First-principles data

| Compound | Space group | Theory | Remark | Atomic volume [A^3/atom] |
|---|---|---|---|---|
| tetragonal GaNi₆Mn | P4/mmm, #123 | SevenNet-0 (machine-learned potential) | - | 11 |
| monoclinic Ti₄Pb₂O₉Cl₂ | C2/m, #12 | SevenNet-0 (machine-learned potential) | - | 16 |
| Ta3W2Mo2 | P-1 | r2SCAN+rVV10 | - | 16 |
| monoclinic FeNbScSiGe | Cm, #8 | MACE-MPA-0 (machine-learned potential) | - | 16 |
| orthorhombic Al₂ZnAu₂ | Pmmn, #59 | r²SCAN | - | 17 |
| tetragonal FeTi₂ | I4/mmm, #139 | EAM (force field) | doubtful: it relaxed to a cell whose proportions differ from the given one's by over 8% | 15 |
| triclinic HgCu₂SiS₂TeSe | P1, #1 | GGA-PBEsol | - | 22 |
| tetragonal CuNa₅N₂ | I4/mmm, #139 | GGA-PBEsol | - | 23 |